Calculated properties

When Ni substituting for Al at the Σ7 (321)[-111] symmetric tilt grain boundary in CsCl-type RuAl (1.0 solute atoms per nm²) is calculated with RPBE (remark: not checked against measurements), the segregation energy from the same sort of site in bulk RuAl (negative if bound) (most stable site) is -0.29 eV.